When AsMg2Pd5 (Pbam) is calculated with r²SCAN (remark: metallic, and in good metals electrons carry most of the heat), the Pugh ratio (K/G) is 3.27, the longitudinal elastic wave velocity (v_l) is 4.64 km/s, the shear wave velocity is 2.16 km/s, the mean sound speed is 2.43 km/s, the Θ_D is 293 K and the κ_min is 0.81 W/(m·K).
We ran r²SCAN on C2Li2 (Immm) and found that its Pugh ratio (K/G) is 1.44, its longitudinal elastic wave velocity (v_l) is 7.89 km/s, its shear wave velocity is 4.73 km/s, its mean sound speed is 5.23 km/s, its Θ_D is 687 K and its κ_min is 1.9 W/(m·K).